{"formula": "zinc-blende ZnSe", "case": "Pb substituting for Zn (PbZn), charge 0", "xc": "r2SCAN", "remark": "such values missed their lab check, which had only other elements", "mean initial-state Se 3d binding energy shift of 4 atoms at 2.9 Å from the defect centre, relative to the pristine crystal [eV]": -0.28, "mean initial-state Zn 2p binding energy shift of 11 atoms at 4.1 Å from the defect centre, relative to the pristine crystal [eV]": 0.01, "mean initial-state Se 3d binding energy shift of 4 atoms at 4.7 Å from the defect centre, relative to the pristine crystal [eV]": 0.04}